formula & space group & theory & remark & maximum magnetic moment on an individual atom [Bohr magnetons] & saturation magnetic polarisation J$_{s}$ [T] & energy of the lowest non-ferromagnetic order relative to the ferromagnetic state [meV per magnetic atom] \\
\hline
GdW$_{2}$O$_{6}$N & Pa-3 & r2SCAN & the magnetic order is undecided & 6.86 & 0.37 & 0.0 \\